Relaxed structures from a DFT study of an ordered monolayer of the carboxylic acid C13H23F3O2 (R-COOH → RCOO* + H*, R = 12,12,12-trifluorododecyl, H* on a surface anion) on bare monoclinic HfO2(001)

They can include metastable forms, forms that only their symmetry keeps from distorting, and reference structures, such as a clean host or a free molecule. Many lattices were held, and may come from another functional. Learned potentials proposed many of the starting structures, and made any amorphous part.

A slab (13 C, 3 F, 23 H, 8 Hf and 18 O atoms), relaxed in rev-vdW-DF2 with the first 6 atoms held:
65
Lattice="5.0895 0 0 0 5.1842 0 0 0 48" pbc="T T F"
O 4.043 3.686 1
O 1.29 1.035 1.263
Hf 2.806 4.949 1.895
Hf 0.106 2.399 2.099
O 1.55 3.67 2.667
O 3.633 1.3 2.998
O 3.937 3.966 3.573
O 0.866 1.607 4.005
Hf 2.477 2.81 4.463
Hf 4.747 0.22 4.829
O 1.249 4.186 5.283
O 3.177 1.302 5.748
O 3.605 3.844 6.154
O 0.423 0.952 6.693
Hf 2.073 4.955 7.104
Hf 4.304 2.373 7.469
O 0.864 3.528 7.912
O 2.756 1.315 8.383
O 3.189 3.964 8.781
O 5.082 1.584 9.328
Hf 1.641 2.729 9.741
Hf 3.955 0.159 10.132
O 0.487 4.188 10.572
H 1.44 0.197 10.861
O 2.143 0.936 10.881
O 3.136 3.315 11.276
O 4.364 1.535 11.967
C 3.877 2.683 12.153
H 4.856 4.232 13.196
H 2.347 4.631 13.195
C 4.128 3.433 13.437
C 2.847 4.064 13.999
H 4.611 2.756 14.16
H 2.145 3.263 14.301
H 1.327 0.997 14.837
H 3.819 0.602 14.858
C 3.104 5.003 15.175
C 1.819 0.472 15.681
H 3.595 4.456 16.005
H 1.108 4.87 16.002
H 2.739 2.25 16.506
H 0.235 2.602 16.524
C 2.044 1.452 16.831
C 0.754 2.082 17.354
H 2.557 0.929 17.664
H 0.064 1.281 17.685
H 1.645 3.883 18.16
H 4.228 4.172 18.27
C 0.986 3.062 18.504
C 4.786 3.652 19.074
H 1.54 2.55 19.313
H 4.124 2.83 19.412
H 0.581 0.271 19.886
H 3.17 0.534 20.053
C 5.031 4.619 20.232
C 3.741 5.178 20.832
H 0.519 4.107 21.024
H 3.1 4.347 21.172
H 4.621 1.805 21.679
F 1.978 2.141 21.775
C 4.03 0.934 22.004
C 2.792 1.463 22.668
H 4.615 0.421 22.784
F 2.019 0.473 23.209
F 3.073 2.346 23.669

A slab (13 C, 3 F, 23 H, 8 Hf and 18 O atoms), relaxed in rev-vdW-DF2 with the first 6 atoms held:
65
Lattice="5.0895 0 0 0 5.1842 0 0 0 48" pbc="T T F"
O 4.043 3.686 1
O 1.29 1.035 1.263
Hf 2.806 4.949 1.895
Hf 0.106 2.399 2.099
O 1.55 3.67 2.667
O 3.633 1.3 2.998
O 3.938 3.969 3.569
O 0.861 1.609 4.013
Hf 2.483 2.804 4.459
Hf 4.742 0.218 4.831
O 1.252 4.186 5.277
O 3.172 1.293 5.742
O 3.616 3.832 6.142
O 0.417 0.945 6.718
Hf 2.075 4.949 7.082
Hf 4.333 2.394 7.491
O 0.874 3.543 7.923
O 2.768 1.301 8.384
O 3.195 3.951 8.737
O 5.067 1.705 9.419
Hf 1.682 2.746 9.807
Hf 3.854 0.196 10.045
O 0.616 4.449 10.569
O 2.376 1.184 10.913
H 1.265 5.171 10.871
O 3.162 3.701 11.288
O 4.693 2.336 12.257
C 3.647 2.985 12.332
H 1.759 4.88 13.136
H 1.896 2.372 13.298
C 2.769 3.005 13.554
C 2.263 4.387 13.985
H 3.118 5.034 14.26
H 3.31 2.502 14.372
H 0.235 0.94 14.802
H 0.454 3.609 14.861
C 1.292 4.269 15.16
C 0.735 0.422 15.645
H 1.569 1.082 15.954
H 1.792 3.754 16.005
H 3.798 2.134 16.535
H 4.006 4.795 16.494
C 4.847 0.258 16.81
C 4.295 1.575 17.353
H 0.26 4.895 17.633
H 0.044 2.218 17.687
H 2.465 0.75 18.161
H 2.265 3.263 18.281
C 3.31 1.377 18.505
C 2.767 2.685 19.082
H 3.803 0.801 19.311
H 3.611 3.318 19.42
H 0.947 1.845 19.902
H 0.72 4.342 20.058
C 1.796 2.468 20.243
C 1.266 3.775 20.834
H 2.296 1.884 21.038
H 2.112 4.41 21.15
H 4.554 2.927 21.733
F 4.242 0.393 21.785
C 0.347 3.517 22.03
C 4.932 4.774 22.679
H 0.87 2.943 22.812
F 0.851 0.366 23.182
F 4.07 4.521 23.705

A slab (13 C, 3 F, 23 H, 8 Hf and 18 O atoms), relaxed in rev-vdW-DF2 with the first 6 atoms held:
65
Lattice="5.0895 0 0 0 5.1842 0 0 0 48" pbc="T T F"
O 4.043 3.686 1
O 1.29 1.035 1.263
Hf 2.806 4.949 1.895
Hf 0.106 2.399 2.099
O 1.55 3.67 2.667
O 3.633 1.3 2.998
O 3.944 3.972 3.564
O 0.847 1.629 4.035
Hf 2.49 2.806 4.455
Hf 4.748 0.209 4.837
O 1.285 4.222 5.242
O 3.166 1.29 5.753
O 3.628 3.815 6.13
O 0.378 0.875 6.766
Hf 2.09 4.945 7.077
Hf 4.302 2.371 7.485
O 0.933 3.434 7.808
O 2.761 1.269 8.398
O 3.231 3.948 8.734
O 5.003 1.762 9.478
Hf 1.64 2.822 9.724
Hf 3.916 0.183 10.072
O 0.556 4.366 10.355
H 1.502 0.42 10.881
O 2.19 1.166 10.939
O 2.999 3.687 11.299
O 4.151 0.008 12.396
C 3.53 4.092 12.421
H 1.604 2.215 13.136
H 4.079 2.33 13.399
C 3.456 3.217 13.629
C 2.05 2.73 14.004
H 1.406 3.596 14.247
H 3.931 3.752 14.467
H 0.274 0.72 14.824
H 2.788 0.922 14.91
C 2.131 1.769 15.191
C 0.786 1.224 15.667
H 0.13 2.063 15.971
H 2.637 2.273 16.039
H 1.589 4.593 16.53
H 4.154 4.386 16.559
C 0.94 0.252 16.838
C 4.711 4.883 17.378
H 4.067 0.535 17.712
H 1.482 0.758 17.662
H 0.464 3.062 18.185
H 3.046 2.819 18.288
C 4.911 3.897 18.528
C 3.609 3.33 19.094
H 0.383 4.394 19.341
H 2.96 4.161 19.432
H 4.478 1.521 19.906
H 1.987 1.249 20.072
C 3.842 2.359 20.251
C 2.549 1.803 20.847
H 4.418 2.867 21.046
H 1.902 2.634 21.172
H 3.44 0.013 21.726
F 0.804 4.828 21.824
C 2.839 0.883 22.035
C 1.606 0.351 22.705
H 3.416 1.414 22.809
F 0.817 1.341 23.225
F 1.898 4.677 23.723

A slab (26 C, 6 F, 46 H, 24 Hf and 52 O atoms), relaxed in rev-vdW-DF2 with the first 18 atoms held:
154
Lattice="-10.179 5.1842 0 -5.0895 -5.1842 0 0 0 48" pbc="T T F"
O -11.226 -1.498 1
O -6.136 -1.498 1
O -11.226 3.686 1
O -13.978 1.035 1.263
O -8.889 1.035 1.263
O -3.799 1.035 1.263
Hf -12.462 -0.235 1.895
Hf -7.373 -0.235 1.895
Hf -2.283 -0.235 1.895
Hf -4.983 -2.785 2.099
Hf -10.072 2.399 2.099
Hf -4.983 2.399 2.099
O -8.629 -1.515 2.667
O -3.539 -1.515 2.667
O -8.629 3.67 2.667
O -6.546 -3.885 2.998
O -11.635 1.299 2.998
O -6.546 1.299 2.998
O -11.335 -1.218 3.557
O -6.24 -1.236 3.585
O -11.343 3.97 3.588
O -4.206 -3.615 3.99
O -9.299 1.596 3.962
O -4.194 1.566 3.987
Hf -7.704 2.807 4.446
Hf -7.698 -2.389 4.477
Hf -2.608 -2.404 4.469
Hf -5.435 -4.964 4.849
Hf -10.523 0.24 4.808
Hf -5.406 0.201 4.82
O -8.943 -1.006 5.268
O -8.969 4.142 5.338
O -3.888 -1.115 5.368
O -6.954 1.292 5.677
O -7.005 -3.911 5.766
O -12.094 1.289 5.757
O -11.668 -1.333 6.1
O -6.595 -1.37 6.197
O -1.48 -1.347 6.167
O -9.693 1.064 6.587
O -4.623 -4.152 6.705
O -4.612 0.969 6.652
Hf -3.042 -0.302 7.12
Hf -13.197 -0.249 7.11
Hf -8.098 -0.167 7.052
Hf -5.803 2.429 7.404
Hf -5.905 -2.842 7.549
Hf -10.931 2.4 7.531
O -9.333 -1.495 7.912
O -9.344 3.644 8.096
O -4.499 -1.397 8.186
O -7.358 1.356 8.237
O -7.477 -3.934 8.362
O -12.515 1.254 8.414
O -11.951 -1.314 8.674
O -1.924 -1.363 8.76
O -6.985 -1.253 8.893
O -9.999 1.469 9.188
O -4.974 1.681 9.292
O -5.132 -3.693 9.416
Hf -8.34 2.566 9.661
Hf -8.656 -2.146 9.827
Hf -3.408 -2.608 9.893
Hf -5.563 -0.113 9.869
Hf -11.318 0.164 10.044
Hf -1.678 0.341 10.116
O -3.649 -0.612 10.485
O -9.784 -0.881 10.798
O -7.154 1.132 10.757
O -12.911 -0.97 10.903
O -7.623 -3.346 11.033
O -12.274 1.643 11.007
O -10.807 4.297 11.437
O -9.546 2.441 11.535
H -13.469 -0.552 11.581
H -7.479 0.845 11.633
O -6.025 -0.998 11.712
O -4.592 -2.74 11.846
C -10.43 3.198 12.023
C -5.507 -2.015 12.326
C -10.924 2.939 13.416
H -8.209 3.715 13.436
H -12.006 3.14 13.456
H -7.131 -2.5 13.578
C -6.056 -2.279 13.704
H -10.748 1.879 13.655
H -3.885 -0.518 13.912
H -5.559 -3.172 14.111
H -10.382 4.909 14.118
H -6.352 -0.188 14.206
H -11.117 -0.467 14.396
C -8.652 3.656 14.446
C -10.168 3.861 14.394
C -5.851 -1.074 14.637
H -8.424 2.634 14.806
C -4.37 -0.782 14.873
H -13.336 0.521 14.99
H -3.877 -1.715 15.217
H -2.068 0.615 15.229
C -13.066 -0.494 15.346
C -11.543 -0.604 15.409
H -10.59 3.715 15.404
H -8.953 0.536 15.529
H -4.478 1.291 15.512
H -6.349 -1.283 15.6
H -11.255 -1.627 15.723
C -4.091 0.325 15.893
H -11.255 1.434 16.058
C -2.597 0.435 16.183
H -5.258 -3.532 16.394
H -13.479 -0.573 16.372
C -10.949 0.418 16.377
H -2.238 -0.552 16.541
C -9.428 0.376 16.517
H -9.108 -0.633 16.844
H -4.642 0.114 16.829
H -6.898 1.619 16.789
H -7.601 -2.687 16.859
C -7.26 -3.686 17.195
H -9.238 2.424 17.181
C -5.742 -3.687 17.378
H -11.403 0.271 17.375
H -3.202 -2.653 17.518
C -8.928 1.415 17.52
H -5.428 -4.698 17.705
C -7.418 1.411 17.744
H -10.133 -2.295 17.959
H -5.446 -1.641 18.031
H -7.094 0.401 18.062
H -2.658 1.317 18.171
C -5.191 -2.664 18.368
C -3.675 -2.801 18.51
H -9.432 1.249 18.488
H -7.423 3.425 18.54
H -11.275 3.436 18.551
H -13.614 1.344 18.808
C -7 2.439 18.799
C -5.482 2.56 18.915
H -5.022 1.59 19.171
H -3.305 -0.798 19.256
H -5.673 -2.796 19.353
C -3.046 -1.839 19.517
C -11.703 3.188 19.538
F -10.719 -0.409 19.821
H -11.421 2.147 19.765
H -7.433 2.163 19.776
F -8.771 -1.426 19.921
C -10.126 -1.644 19.971
F -1.148 0.203 20.404
F -9.641 3.977 20.434
H -3.457 -2.029 20.523
C -11.008 4.059 20.551
F -10.419 -2.061 21.233
F -11.318 3.722 21.834

A slab (26 C, 6 F, 46 H, 24 Hf and 52 O atoms), relaxed in rev-vdW-DF2 with the first 18 atoms held:
154
Lattice="-10.179 5.1842 0 -5.0895 -5.1842 0 0 0 48" pbc="T T F"
O -11.226 -1.498 1
O -6.136 -1.498 1
O -11.226 3.686 1
O -13.978 1.035 1.263
O -8.889 1.035 1.263
O -3.799 1.035 1.263
Hf -12.462 -0.235 1.895
Hf -7.373 -0.235 1.895
Hf -2.283 -0.235 1.895
Hf -4.983 -2.785 2.099
Hf -10.072 2.399 2.099
Hf -4.983 2.399 2.099
O -8.629 -1.515 2.667
O -3.539 -1.515 2.667
O -8.629 3.67 2.667
O -6.546 -3.885 2.998
O -11.635 1.299 2.998
O -6.546 1.299 2.998
O -11.338 -1.211 3.588
O -6.247 -1.214 3.568
O -11.325 3.957 3.571
O -4.206 -3.597 3.993
O -9.315 1.602 4.009
O -4.231 1.617 3.996
Hf -7.712 -2.366 4.451
Hf -2.599 -2.388 4.459
Hf -7.697 2.798 4.478
Hf -5.409 -4.979 4.822
Hf -10.514 0.216 4.849
Hf -5.448 0.239 4.819
O -3.832 -0.979 5.223
O -8.932 -0.994 5.286
O -8.934 4.149 5.317
O -6.995 -3.895 5.722
O -12.092 1.284 5.776
O -7.013 1.295 5.755
O -6.584 -1.349 6.134
O -11.651 -1.358 6.186
O -1.48 -1.371 6.158
O -4.642 -4.213 6.659
O -9.728 0.985 6.722
O -4.657 0.973 6.668
Hf -3.032 -0.228 7.027
Hf -13.17 -0.224 7.108
Hf -8.097 -0.241 7.131
Hf -5.916 -2.828 7.407
Hf -10.953 2.361 7.536
Hf -5.855 2.366 7.556
O -4.278 -1.643 7.786
O -9.295 -1.639 7.943
O -9.423 3.703 8.024
O -7.416 -3.925 8.335
O -12.475 1.243 8.447
O -7.326 1.176 8.436
O -12.08 -1.306 8.79
O -6.913 -1.334 8.809
O -1.971 -1.277 8.758
O -5.023 -3.654 9.287
O -10.103 1.635 9.396
O -4.973 1.566 9.385
Hf -3.566 -2.343 9.585
Hf -8.459 -2.45 9.844
Hf -8.692 3.048 9.87
Hf -1.233 0.217 9.967
Hf -11.19 0.081 10.13
Hf -6.197 0.164 10.101
O -4.566 -0.979 10.495
O -9.791 -1.131 10.573
O -10.131 4.126 10.804
O -7.561 -3.904 10.997
O -7.562 1.629 10.957
O -12.562 2.019 11.135
O -12.723 -0.796 11.262
O -7.33 -1.257 11.372
H -13.441 -0.349 11.748
H -7.356 1.843 11.888
O -10.816 1.146 12.137
C -11.741 1.994 12.156
C -6.956 -0.815 12.538
O -6.133 0.144 12.541
H -3.953 -2.205 12.907
H -9.526 -1.28 12.881
H -1.615 -1.239 12.944
C -12.005 2.92 13.3
H -7.394 -2.548 13.617
C -7.543 -1.463 13.749
H -5.67 -3.833 13.846
C -3.284 -2.369 13.77
H -13.497 0.628 13.833
C -9.059 -1.208 13.877
H -6.603 3.126 13.99
H -11.293 2.688 14.108
H -9.239 -0.176 14.23
H -4.424 1.943 14.416
H -3.49 -1.538 14.463
C -13.792 1.491 14.465
H -6.998 -1.134 14.648
C -5.101 -3.772 14.795
C -9.701 -2.226 14.817
C -11.208 -2.044 14.987
H -2.499 0.296 15.045
H -8.744 2.098 15.098
H -5.404 -2.817 15.266
H -10.359 4.48 15.253
H -11.425 -1.048 15.419
H -6.481 1.064 15.426
H -13.19 1.401 15.39
C -5.531 -4.916 15.711
H -9.214 -2.19 15.812
C -6.72 2.049 15.871
C -1.943 0.326 16.003
C -8.23 2.156 16.079
H -4.511 -0.724 16.229
H -10.82 1.064 16.329
H -7.278 -3.875 16.448
H -2.21 -1.77 16.487
H -8.48 3.151 16.497
H -8.521 0.071 16.579
H -4.965 -4.867 16.66
C -2.455 -0.782 16.923
H -6.215 2.065 16.858
C -8.762 1.064 17.006
C -3.959 -0.698 17.19
C -10.263 1.143 17.284
H -6.53 -1.664 17.448
H -4.263 -2.798 17.629
H -4.197 0.279 17.644
H -12.819 0.107 17.701
H -10.507 2.133 17.709
H -10.502 -0.942 17.793
H -1.915 -0.745 17.888
H -8.218 1.112 17.971
C -4.469 -1.816 18.098
C -10.719 0.044 18.242
C -5.964 -1.697 18.397
F -8.724 -2.671 18.463
C -12.199 0.113 18.616
H -6.328 -3.823 18.73
H -6.162 -0.742 18.915
F -9.816 4.246 18.919
H -3.902 -1.804 19.048
H -7.349 3.159 18.952
H -12.413 1.06 19.142
H -10.112 0.095 19.165
C -6.471 -2.862 19.251
C -12.586 -1.078 19.498
C -7.933 -2.758 19.589
C -8.925 4.124 19.966
H -5.922 -2.925 20.205
F -8.226 -1.654 20.345
F -3.293 1.338 20.286
H -11.954 -1.116 20.402
F -9.268 2.975 20.626
F -14.284 -0.018 20.812

A slab (26 C, 6 F, 46 H, 24 Hf and 52 O atoms), relaxed in rev-vdW-DF2 with the first 18 atoms held:
154
Lattice="-10.179 5.1842 0 -5.0895 -5.1842 0 0 0 48" pbc="T T F"
O -11.226 -1.498 1
O -6.136 -1.498 1
O -11.226 3.686 1
O -13.978 1.035 1.263
O -8.889 1.035 1.263
O -3.799 1.035 1.263
Hf -12.462 -0.235 1.895
Hf -7.373 -0.235 1.895
Hf -2.283 -0.235 1.895
Hf -4.983 -2.785 2.099
Hf -10.072 2.399 2.099
Hf -4.983 2.399 2.099
O -8.629 -1.515 2.667
O -3.539 -1.515 2.667
O -8.629 3.67 2.667
O -6.546 -3.885 2.998
O -11.635 1.299 2.998
O -6.546 1.299 2.998
O -11.331 -1.23 3.586
O -6.249 -1.215 3.582
O -11.328 3.972 3.564
O -4.227 -3.571 4.007
O -9.306 1.599 3.998
O -4.221 1.598 4
Hf -2.611 -2.372 4.448
Hf -7.702 -2.386 4.465
Hf -7.698 2.802 4.476
Hf -5.431 -4.959 4.831
Hf -10.501 0.207 4.825
Hf -5.442 0.229 4.831
O -8.934 -1.034 5.306
O -3.852 -1.002 5.277
O -8.905 4.214 5.263
O -7.006 -3.885 5.75
O -12.075 1.298 5.732
O -7 1.293 5.747
O -1.486 -1.341 6.112
O -11.651 -1.353 6.21
O -6.571 -1.347 6.18
O -4.672 -4.223 6.715
O -9.721 0.958 6.654
O -4.654 0.972 6.703
Hf -13.19 -0.221 7.098
Hf -8.098 -0.244 7.123
Hf -3.029 -0.246 7.083
Hf -10.953 2.369 7.401
Hf -5.888 -2.799 7.507
Hf -5.821 2.38 7.543
O -9.334 3.558 7.834
O -4.227 -1.672 7.918
O -9.32 -1.605 7.998
O -7.402 -3.934 8.39
O -12.496 1.33 8.355
O -7.375 1.269 8.393
O -1.89 -1.282 8.705
O -6.975 -1.248 8.845
O -12.107 -1.211 8.891
O -10.096 1.545 9.217
O -5.105 -3.551 9.426
O -5.006 1.581 9.409
Hf -3.392 -2.532 9.69
Hf -8.588 2.813 9.71
Hf -8.501 -2.418 9.897
Hf -1.232 0.146 10.018
Hf -11.179 0.204 10.147
Hf -6.356 0.315 10.157
O -4.481 -0.934 10.561
O -9.699 4.256 10.588
O -9.87 -1.118 10.683
H -13.793 0.186 10.838
O -13.05 0.896 10.883
O -7.562 1.684 10.948
O -2.571 1.198 10.995
H -3.922 -0.336 11.119
O -1.969 -1.814 11.244
O -7.301 -1.285 11.373
O -10.8 1.643 11.82
C -11.305 2.773 12.055
C -6.862 -0.901 12.548
O -6.049 0.057 12.553
H -9.339 -1.813 12.846
H -1.265 -0.737 13.38
C -10.988 3.443 13.361
H -9.891 3.545 13.434
H -13.342 1.956 13.515
H -7.074 -2.681 13.64
C -8.916 -1.564 13.831
C -7.379 -1.623 13.752
H -6.297 2.349 13.878
H -9.235 -0.525 14.038
C -2.856 -2.793 14.487
H -3.352 -1.802 14.549
H -11.021 1.591 14.464
C -11.517 2.575 14.516
H -5.239 -4.189 14.677
H -6.9 -1.213 14.655
H -4.042 1.643 14.661
C -9.493 -2.516 14.873
C -5.933 2.653 14.877
H -8.395 1.317 14.984
H -11.409 -1.507 15.057
H -13.084 0.483 15.5
H -11.211 3.035 15.471
C -13.534 1.489 15.614
C -4.875 -3.823 15.658
H -6.072 0.692 15.749
H -5.32 -2.816 15.785
H -2.191 -0.015 15.834
H -9.119 -2.257 15.884
C -6.488 1.702 15.933
C -8.013 1.612 15.981
H -10.429 0.098 16.248
H -8.441 2.613 16.19
H -13.171 1.875 16.587
H -10.034 4.616 16.635
C -5.38 -4.743 16.768
H -8.05 -0.373 16.831
C -1.815 0.342 16.814
H -7.335 -3.829 16.937
H -6.113 2.003 16.933
H -4.227 -1.019 16.955
C -8.485 0.623 17.046
C -9.998 0.486 17.19
H -10.445 1.484 17.349
H -12.367 -0.924 17.606
H -5.005 -4.389 17.747
H -1.934 -1.58 17.81
C -3.876 -0.622 17.929
C -2.35 -0.56 17.926
H -6.228 -2.16 18
H -4.28 0.406 17.999
H -8.066 0.931 18.024
H -9.952 -1.437 18.187
C -10.389 -0.432 18.348
C -11.901 -0.556 18.537
H -12.332 0.441 18.735
H -6.449 -0.605 18.825
F -9.342 3.165 18.849
C -5.977 -1.597 18.915
H -1.989 -0.196 18.904
H -4.001 -2.47 19.067
C -4.46 -1.465 19.064
H -9.935 -0.051 19.282
H -6.797 2.663 19.487
C -12.25 -1.5 19.69
F -7.99 -2.525 19.787
H -4.214 -1.001 20.035
C -8.639 3.587 19.957
C -6.659 -2.293 20.062
F -6.107 -3.511 20.348
F -14.274 -0.398 20.322
H -11.778 -1.165 20.629
F -8.925 2.696 20.954
F -6.619 -1.56 21.215

A slab (26 C, 6 F, 46 H, 24 Hf and 52 O atoms), relaxed in rev-vdW-DF2 with the first 18 atoms held:
154
Lattice="-10.179 5.1842 0 -5.0895 -5.1842 0 0 0 48" pbc="T T F"
O -11.226 -1.498 1
O -6.136 -1.498 1
O -11.226 3.686 1
O -13.978 1.035 1.263
O -8.889 1.035 1.263
O -3.799 1.035 1.263
Hf -12.462 -0.235 1.895
Hf -7.373 -0.235 1.895
Hf -2.283 -0.235 1.895
Hf -4.983 -2.785 2.099
Hf -10.072 2.399 2.099
Hf -4.983 2.399 2.099
O -8.629 -1.515 2.667
O -3.539 -1.515 2.667
O -8.629 3.67 2.667
O -6.546 -3.885 2.998
O -11.635 1.299 2.998
O -6.546 1.299 2.998
O -11.332 -1.217 3.558
O -6.24 -1.229 3.592
O -11.343 3.969 3.58
O -4.214 -3.599 3.986
O -9.301 1.602 3.977
O -4.212 1.581 4.006
Hf -7.702 2.811 4.444
Hf -7.692 -2.396 4.476
Hf -2.614 -2.389 4.469
Hf -5.445 -4.955 4.835
Hf -10.521 0.238 4.804
Hf -5.41 0.2 4.843
O -8.922 -0.991 5.255
O -8.952 4.166 5.3
O -3.874 -1.076 5.354
O -12.089 1.289 5.735
O -6.982 1.295 5.731
O -7.002 -3.901 5.754
O -11.664 -1.347 6.105
O -6.577 -1.362 6.21
O -1.485 -1.345 6.16
O -9.718 1.021 6.629
O -4.611 -4.141 6.662
O -4.642 0.948 6.696
Hf -3.028 -0.287 7.15
Hf -13.178 -0.206 7.067
Hf -8.134 -0.225 7.059
Hf -5.883 2.377 7.408
Hf -10.91 2.425 7.524
Hf -5.816 -2.806 7.551
O -9.374 -1.607 7.843
O -9.349 3.697 7.998
O -4.318 -1.539 8.133
O -7.434 1.319 8.346
O -7.409 -3.911 8.389
O -12.461 1.263 8.396
O -11.992 -1.311 8.699
O -1.855 -1.3 8.771
O -7.064 -1.225 8.862
O -10.018 1.58 9.261
O -4.976 -3.716 9.379
O -5.059 1.548 9.355
Hf -8.659 -2.323 9.731
Hf -8.475 2.828 9.761
Hf -3.306 -2.583 9.878
Hf -11.24 0.147 10.012
Hf -6.454 0.348 10.021
Hf -1.424 0.363 10.114
O -9.663 -0.925 10.661
O -3.068 -0.748 10.849
O -10.14 3.806 10.812
O -7.51 -3.327 10.965
O -7.674 1.465 10.974
O -12.241 1.579 10.999
O -12.681 -0.976 11.145
O -5.721 -0.795 11.538
H -3.599 -0.42 11.594
H -13.118 -0.311 11.71
O -4.582 -2.689 11.796
C -10.409 4.077 12.066
C -5.499 -1.921 12.173
O -0.773 0.011 12.273
H -8.009 -1.099 12.587
H -10.673 2.158 12.839
H -9.073 2.838 13.153
C -10.152 3.083 13.155
H -6.673 -3.25 13.294
C -6.337 -2.207 13.389
C -7.511 -1.246 13.559
H -10.146 -0.591 13.604
H -2.387 -1.05 13.675
H -7.142 -0.248 13.86
H -8.956 -2.71 14.228
H -5.658 -2.182 14.261
C -8.572 -1.721 14.55
C -10.652 3.58 14.514
C -2.001 -1.516 14.598
C -9.724 -0.717 14.621
H -12.612 2.651 14.627
H -12.384 0.154 14.716
H -10.216 4.575 14.713
H -4.334 -0.096 14.818
H -9.311 0.272 14.907
H -10.27 2.904 15.301
H -6.222 3.147 15.282
H -8.136 -1.865 15.558
C -10.839 -1.086 15.596
C -11.901 0.009 15.704
H -4.478 -1.559 15.807
C -2.505 -0.698 15.788
C -4.025 -0.55 15.782
H -2.036 0.306 15.763
H -6.392 0.881 15.876
H -11.396 0.967 15.934
H -4.287 -4.073 15.997
H -8.443 4.017 16.503
H -10.405 -1.273 16.598
H -2.184 -1.168 16.74
H -6.565 -0.623 16.789
C -12.968 -0.253 16.764
C -6.127 0.393 16.835
C -4.605 0.276 16.927
H -4.154 1.285 16.926
H -8.54 1.812 16.92
C -13.941 0.912 16.952
H -13.372 1.831 17.188
H -6.257 -3.116 17.321
H -12.476 -0.473 17.733
H -8.694 0.215 17.665
H -0.274 -0.254 17.812
C -8.297 1.232 17.833
H -4.332 -0.189 17.895
H -10.741 2.596 17.942
C -6.777 1.155 17.989
C -4.785 -4.528 18.057
H -6.354 2.175 18.053
C -5.753 -3.364 18.274
F -8.39 -2.113 18.482
H -5.189 -2.466 18.583
H -10.927 0.936 18.551
C -10.519 1.931 18.795
H -6.53 0.657 18.943
H -14.435 0.442 19.004
H -2.328 0.62 19.016
C -9.01 1.849 19.037
H -8.612 2.859 19.24
C -6.808 -3.702 19.332
C -7.758 -2.571 19.62
F -12.64 2.606 19.653
H -8.81 1.239 19.935
C -11.307 2.442 19.971
F -7.127 -1.484 20.166
H -6.334 -3.972 20.289
F -10.869 3.663 20.413
F -8.746 -2.934 20.489
F -11.263 1.596 21.04
